Computed values

| Crystal | Case | Theory | Remark | E_VBM − E_vac (top side) [eV] | Conduction-band minimum (CBM) measured from the upper-surface vacuum level [eV] |
|---|---|---|---|---|---|
| HfSe2 under HfSSe (Se-Hf-S from the bottom), AbC BaC-stacked bilayer | atomic planes listed from the bottom, A/B/C for anions, layers strained to share one in-plane unit cell | LDA | not checked against measurements | -5.528 | -5.365 |